Computed values

Ru (0001), bare, reaction HfCp(NMe2)3 → C11H22HfN3* + H* (by C-H scission; HfCp(NMe2)3 = (cyclopentadienyl)tris(dimethylamido)hafnium) at a full inhibitor layer of butanethiol (bound by BuSH → C4H9S* + ½ H2; 5.7 per nm²), less one molecule per cell,, 1.57 nm² cell by optB88-vdW//r²SCAN+rVV10 (remark: not checked against measurements; a product has no bond to the surface, and might desorb) → reaction energy (from the separated reactants to the adsorbed products) 0.29 eV